DFT results

formula  case  functional  remark  result
gas-phase reaction NiCl2(tmeda) → NiCl2 + tmeda  tmeda: tetramethylethylenediamine  a collision-limit estimate on ωB97M-V//PBE0-D3(BJ)  not checked against measurements; unsure, as CCSD(T) disagrees  log₁₀ of the upper-bound high-pressure-limit rate coefficient in s⁻¹ at 200 °C -6.5; log₁₀ of the upper-bound high-pressure-limit rate coefficient in s⁻¹ at 300 °C -2.2; log₁₀ of the upper-bound high-pressure-limit rate coefficient in s⁻¹ at 400 °C 0.9
gas-phase reaction InCl3(py) → InCl3 + pyridine  py: pyridine  a collision-limit estimate on ωB97M(2)//PBE0-D3(BJ)  not checked against measurements  log₁₀ of the upper-bound high-pressure-limit rate coefficient in s⁻¹ at 200 °C 2.4; log₁₀ of the upper-bound high-pressure-limit rate coefficient in s⁻¹ at 300 °C 5.2; log₁₀ of the upper-bound high-pressure-limit rate coefficient in s⁻¹ at 400 °C 7.1
gas-phase reaction SiMe3(dmae) → SiMe3 + dmae  dmae: 2-dimethylaminoethoxo  a collision-limit estimate on ωB97M(2)//PBE0-D3(BJ)  not checked against measurements  log₁₀ of the upper-bound high-pressure-limit rate coefficient in s⁻¹ at 200 °C -34.3; log₁₀ of the upper-bound high-pressure-limit rate coefficient in s⁻¹ at 300 °C -24.7; log₁₀ of the upper-bound high-pressure-limit rate coefficient in s⁻¹ at 400 °C -18.0
the gas-phase reaction [ZnH(NEtMe)]2 → 2 ZnH(NEtMe)  -  a collision-limit estimate on ωB97M-V//PBE0-D3(BJ)  not checked against measurements; unsure, as CCSD(T) disagrees  log₁₀ of the upper-bound high-pressure-limit rate coefficient in s⁻¹ at 200 °C 4.5; log₁₀ of the upper-bound high-pressure-limit rate coefficient in s⁻¹ at 300 °C 7.2; log₁₀ of the upper-bound high-pressure-limit rate coefficient in s⁻¹ at 400 °C 9.0
gas-phase reaction SiCl2(OMe2) → SiCl2 + Me2O  -  a collision-limit estimate on CCSD(T)//PBE0-D3(BJ)  not checked against measurements  log₁₀ of the upper-bound high-pressure-limit rate coefficient in s⁻¹ at 200 °C 10.8; log₁₀ of the upper-bound high-pressure-limit rate coefficient in s⁻¹ at 300 °C 11.9; log₁₀ of the upper-bound high-pressure-limit rate coefficient in s⁻¹ at 400 °C 12.8
the gas-phase reaction CoCp(CO)2 → CoCp(CO) + CO  -  a collision-limit estimate on CCSD(T)//PBE0-D3(BJ)  not checked against measurements; a large T1 diagnostic  log₁₀ of the upper-bound high-pressure-limit rate coefficient in s⁻¹ at 200 °C -1.0; log₁₀ of the upper-bound high-pressure-limit rate coefficient in s⁻¹ at 300 °C 2.4; log₁₀ of the upper-bound high-pressure-limit rate coefficient in s⁻¹ at 400 °C 4.8
gas-phase reaction V(vinyl)Cl3 → VCl3 + vinyl  -  a collision-limit estimate on PBE0-D3(BJ)  not checked against measurements  log₁₀ of the upper-bound high-pressure-limit rate coefficient in s⁻¹ at 200 °C -3.3; log₁₀ of the upper-bound high-pressure-limit rate coefficient in s⁻¹ at 300 °C 0.5; log₁₀ of the upper-bound high-pressure-limit rate coefficient in s⁻¹ at 400 °C 3.2
gas-phase reaction GaCl2(Me-amd) → GaCl2 + Me-amd  Me-amd: N,N'-dimethylacetamidinato  a collision-limit estimate on ωB97M(2)//PBE0-D3(BJ)  not checked against measurements  log₁₀ of the upper-bound high-pressure-limit rate coefficient in s⁻¹ at 200 °C -26.4; log₁₀ of the upper-bound high-pressure-limit rate coefficient in s⁻¹ at 300 °C -18.4; log₁₀ of the upper-bound high-pressure-limit rate coefficient in s⁻¹ at 400 °C -12.7
the gas-phase reaction IrCp(CO)(PEt3) → IrCp(CO) + PEt3  -  a collision-limit estimate on r2SCAN-D4//PBE0-D3(BJ)  not checked against measurements; a ground state's spin is unsure  log₁₀ of the upper-bound high-pressure-limit rate coefficient in s⁻¹ at 200 °C -13.2; log₁₀ of the upper-bound high-pressure-limit rate coefficient in s⁻¹ at 300 °C -7.3; log₁₀ of the upper-bound high-pressure-limit rate coefficient in s⁻¹ at 400 °C -3.2
gas-phase reaction [SnBr2]2 → 2 SnBr2  -  a collision-limit estimate on PBE0-D3(BJ)  not checked against measurements  log₁₀ of the upper-bound high-pressure-limit rate coefficient in s⁻¹ at 200 °C 6.6; log₁₀ of the upper-bound high-pressure-limit rate coefficient in s⁻¹ at 300 °C 8.7; log₁₀ of the upper-bound high-pressure-limit rate coefficient in s⁻¹ at 400 °C 10.3
gas-phase reaction Zn(nBu)Cl → ZnCl + nBu  -  a collision-limit estimate on PBE0-D3(BJ)  not checked against measurements  log₁₀ of the upper-bound high-pressure-limit rate coefficient in s⁻¹ at 200 °C -12.2; log₁₀ of the upper-bound high-pressure-limit rate coefficient in s⁻¹ at 300 °C -6.8; log₁₀ of the upper-bound high-pressure-limit rate coefficient in s⁻¹ at 400 °C -3.0
gas-phase reaction Nb(NtBu)(OtBu)3 → Nb(NtBu)(OtBu)2 + OtBu  -  a collision-limit estimate on PBE0-D3(BJ)  not checked against measurements  log₁₀ of the upper-bound high-pressure-limit rate coefficient in s⁻¹ at 200 °C -27.4; log₁₀ of the upper-bound high-pressure-limit rate coefficient in s⁻¹ at 300 °C -18.8; log₁₀ of the upper-bound high-pressure-limit rate coefficient in s⁻¹ at 400 °C -12.8
gas-phase reaction ZrF4(NCMe) → ZrF4 + MeCN  NCMe: acetonitrile  a collision-limit estimate on r2SCAN-D4//PBE0-D3(BJ)  not checked against measurements  log₁₀ of the upper-bound high-pressure-limit rate coefficient in s⁻¹ at 200 °C 8.9; log₁₀ of the upper-bound high-pressure-limit rate coefficient in s⁻¹ at 300 °C 10.3; log₁₀ of the upper-bound high-pressure-limit rate coefficient in s⁻¹ at 400 °C 11.2
the gas-phase reaction TeBr2 → TeBr + Br  -  a collision-limit estimate on PBE0-D3(BJ)  not checked against measurements; spin-orbit coupling is treated only roughly  log₁₀ of the upper-bound high-pressure-limit rate coefficient in s⁻¹ at 200 °C -6.8; log₁₀ of the upper-bound high-pressure-limit rate coefficient in s⁻¹ at 300 °C -2.9; log₁₀ of the upper-bound high-pressure-limit rate coefficient in s⁻¹ at 400 °C -0.2
gas-phase reaction Zr(NEt2)(OMe)3 → Zr(NEt2)(OMe)2 + OMe  -  a collision-limit estimate on CCSD(T)//PBE0-D3(BJ)  not checked against measurements  log₁₀ of the upper-bound high-pressure-limit rate coefficient in s⁻¹ at 200 °C -32.9; log₁₀ of the upper-bound high-pressure-limit rate coefficient in s⁻¹ at 300 °C -23.7; log₁₀ of the upper-bound high-pressure-limit rate coefficient in s⁻¹ at 400 °C -17.3
gas-phase reaction P(NHtBu)3 → P(NHtBu)2 + NHtBu  -  a collision-limit estimate on ωB97M-V//PBE0-D3(BJ)  not checked against measurements  log₁₀ of the upper-bound high-pressure-limit rate coefficient in s⁻¹ at 200 °C -13.5; log₁₀ of the upper-bound high-pressure-limit rate coefficient in s⁻¹ at 300 °C -7.3; log₁₀ of the upper-bound high-pressure-limit rate coefficient in s⁻¹ at 400 °C -3.0
gas-phase reaction ZrCl4(OMe2) → ZrCl4 + Me2O  -  a collision-limit estimate on ωB97M(2)//PBE0-D3(BJ)  not checked against measurements  log₁₀ of the upper-bound high-pressure-limit rate coefficient in s⁻¹ at 200 °C 9.4; log₁₀ of the upper-bound high-pressure-limit rate coefficient in s⁻¹ at 300 °C 10.8; log₁₀ of the upper-bound high-pressure-limit rate coefficient in s⁻¹ at 400 °C 11.8
gas-phase reaction In(OiPr)3 → In(OiPr)2 + OiPr  -  a collision-limit estimate on r2SCAN-D4//PBE0-D3(BJ)  not checked against measurements  log₁₀ of the upper-bound high-pressure-limit rate coefficient in s⁻¹ at 200 °C -9.7; log₁₀ of the upper-bound high-pressure-limit rate coefficient in s⁻¹ at 300 °C -4.4; log₁₀ of the upper-bound high-pressure-limit rate coefficient in s⁻¹ at 400 °C -0.6
gas-phase reaction Ge(iBu)Cl3 → GeCl3 + iBu  -  a collision-limit estimate on ωB97M-V//PBE0-D3(BJ)  not checked against measurements  log₁₀ of the upper-bound high-pressure-limit rate coefficient in s⁻¹ at 200 °C -15.3; log₁₀ of the upper-bound high-pressure-limit rate coefficient in s⁻¹ at 300 °C -9.1; log₁₀ of the upper-bound high-pressure-limit rate coefficient in s⁻¹ at 400 °C -4.7
gas-phase reaction HfCl3 → HfCl2 + Cl  -  a collision-limit estimate on PBE0-D3(BJ)  not checked against measurements  log₁₀ of the upper-bound high-pressure-limit rate coefficient in s⁻¹ at 200 °C -39.7; log₁₀ of the upper-bound high-pressure-limit rate coefficient in s⁻¹ at 300 °C -29.9; log₁₀ of the upper-bound high-pressure-limit rate coefficient in s⁻¹ at 400 °C -23.0
gas-phase reaction GeH(NMe2)3 → GeH(NMe2)2 + NMe2  -  a collision-limit estimate on r2SCAN-D4//PBE0-D3(BJ)  not checked against measurements  log₁₀ of the upper-bound high-pressure-limit rate coefficient in s⁻¹ at 200 °C -8.6; log₁₀ of the upper-bound high-pressure-limit rate coefficient in s⁻¹ at 300 °C -3.5; log₁₀ of the upper-bound high-pressure-limit rate coefficient in s⁻¹ at 400 °C 0.0
gas-phase reaction V(NtBu)F3 → V(NtBu)F2 + F  -  a collision-limit estimate on ωB97M(2)//PBE0-D3(BJ)  not checked against measurements  log₁₀ of the upper-bound high-pressure-limit rate coefficient in s⁻¹ at 200 °C -38.6; log₁₀ of the upper-bound high-pressure-limit rate coefficient in s⁻¹ at 300 °C -28.7; log₁₀ of the upper-bound high-pressure-limit rate coefficient in s⁻¹ at 400 °C -21.7
the gas-phase reaction [NbCl5]2 → 2 NbCl5  -  a collision-limit estimate on r2SCAN-D4//PBE0-D3(BJ)  not checked against measurements; at the collision or kT/h limit  log₁₀ of the upper-bound high-pressure-limit rate coefficient in s⁻¹ at 200 °C 13.0; log₁₀ of the upper-bound high-pressure-limit rate coefficient in s⁻¹ at 300 °C 13.1
gas-phase reaction SbMe2(NHMe) → SbMe2 + NHMe  -  a collision-limit estimate on CCSD(T)//PBE0-D3(BJ)  not checked against measurements  log₁₀ of the upper-bound high-pressure-limit rate coefficient in s⁻¹ at 200 °C -8.5; log₁₀ of the upper-bound high-pressure-limit rate coefficient in s⁻¹ at 300 °C -3.8; log₁₀ of the upper-bound high-pressure-limit rate coefficient in s⁻¹ at 400 °C -0.5
gas-phase reaction SnCl4(OH2) → SnCl4 + H2O  -  a collision-limit estimate on r2SCAN-D4//PBE0-D3(BJ)  not checked against measurements  log₁₀ of the upper-bound high-pressure-limit rate coefficient in s⁻¹ at 200 °C 12.7
gas-phase reaction WO3 → WO2 + O  -  a collision-limit estimate on ωB97M-V//PBE0-D3(BJ)  not checked against measurements; spin-contaminated  log₁₀ of the upper-bound high-pressure-limit rate coefficient in s⁻¹ at 200 °C -45.9; log₁₀ of the upper-bound high-pressure-limit rate coefficient in s⁻¹ at 300 °C -34.8; log₁₀ of the upper-bound high-pressure-limit rate coefficient in s⁻¹ at 400 °C -27.1
gas-phase reaction Si(NEt2)(OMe)3 → Si(NEt2)(OMe)2 + OMe  -  a collision-limit estimate on CCSD(T)//PBE0-D3(BJ)  not checked against measurements  log₁₀ of the upper-bound high-pressure-limit rate coefficient in s⁻¹ at 200 °C -37.6; log₁₀ of the upper-bound high-pressure-limit rate coefficient in s⁻¹ at 300 °C -27.6; log₁₀ of the upper-bound high-pressure-limit rate coefficient in s⁻¹ at 400 °C -20.6
the gas-phase reaction Y(OAc)3 → Y(OAc)2 + OAc  -  a collision-limit estimate on r2SCAN-D4//PBE0-D3(BJ)  not checked against measurements; the functionals disagree widely  log₁₀ of the upper-bound high-pressure-limit rate coefficient in s⁻¹ at 200 °C -41.5; log₁₀ of the upper-bound high-pressure-limit rate coefficient in s⁻¹ at 300 °C -30.8; log₁₀ of the upper-bound high-pressure-limit rate coefficient in s⁻¹ at 400 °C -23.3
gas-phase reaction PMe2(CF3) → PMe2 + CF3  -  a collision-limit estimate on CCSD(T)//PBE0-D3(BJ)  not checked against measurements  log₁₀ of the upper-bound high-pressure-limit rate coefficient in s⁻¹ at 200 °C -15.6; log₁₀ of the upper-bound high-pressure-limit rate coefficient in s⁻¹ at 300 °C -9.5; log₁₀ of the upper-bound high-pressure-limit rate coefficient in s⁻¹ at 400 °C -5.3
the gas-phase reaction NiCl2(NHMe2) → NiCl2 + HNMe2  -  a collision-limit estimate on r2SCAN-D4//PBE0-D3(BJ)  not checked against measurements  log₁₀ of the upper-bound high-pressure-limit rate coefficient in s⁻¹ at 200 °C 2.0; log₁₀ of the upper-bound high-pressure-limit rate coefficient in s⁻¹ at 300 °C 4.7; log₁₀ of the upper-bound high-pressure-limit rate coefficient in s⁻¹ at 400 °C 6.5
gas-phase reaction SbH2(OiPr) → SbH2 + OiPr  -  a collision-limit estimate on PBE0-D3(BJ)  not checked against measurements  log₁₀ of the upper-bound high-pressure-limit rate coefficient in s⁻¹ at 200 °C -10.1; log₁₀ of the upper-bound high-pressure-limit rate coefficient in s⁻¹ at 300 °C -5.1; log₁₀ of the upper-bound high-pressure-limit rate coefficient in s⁻¹ at 400 °C -1.7
gas-phase reaction Pt(mmp)2 → Pt(mmp) + mmp  mmp: 1-methoxy-2-methyl-2-propoxo  a collision-limit estimate on ωB97M(2)//PBE0-D3(BJ)  not checked against measurements  log₁₀ of the upper-bound high-pressure-limit rate coefficient in s⁻¹ at 200 °C -25.9; log₁₀ of the upper-bound high-pressure-limit rate coefficient in s⁻¹ at 300 °C -17.4; log₁₀ of the upper-bound high-pressure-limit rate coefficient in s⁻¹ at 400 °C -11.5